DFT results

At the SevenNet-0 (machine-learned potential) level, CaAlGa2 (space group #63) (remark: doubtful: the cell is unstable against strain in DFT) shows a modulus of rigidity (Hill average) of 9.77 GPa, an E_Hill of 27.50 GPa, a Poisson's ratio (Hill) of 0.407, a polycrystalline longitudinal sound velocity of 3.847 km/s, a shear sound speed (polycrystalline) of 1.526 km/s and a Debye characteristic temperature from elastic data of 188.3 K.
At the MACE-MPA-0 (machine-learned potential) level, ordered K1.5Rb0.5LiBi (space group #6) shows a V/N of 38.5 A^3/atom.
At the SevenNet-l3i5 (machine-learned potential) level, ordered CuGaSe0.5S0.5Te (space group #5) shows a shear sound speed (polycrystalline) of 1.983 km/s and a Debye characteristic temperature from elastic data of 228.4 K.
According to r2SCAN+D3(BJ), GaAlO3 (space group R3m) (at 2 GPa) has a V/N of 9.6 A^3/atom.